WSeTe, atomically thin sheet, biaxial in-plane strain ε = -0.5% by r2SCAN+rVV10 → calculated minimum direct energy gap 1.697 eV